{"compound": "amorphous Al2O3 with 7.2 OH per nm²", "system": "reaction O-H* + SiH2Cl2 → O-SiH2Cl* + HCl, 1.11 nm² cell", "method": "ωB97M-V//r2SCAN+rVV10", "remark": "r2SCAN+rVV10 missed its lab check on barriers; a lower path may exist; an adduct forms first, over the path's highest saddle; one patch of a glass that a learned potential made; the saddle covers only part of the step; the slab has a lower form", "transition-state energy of an earlier step on adsorption (relative to the separated reactants) [eV]": -0.46}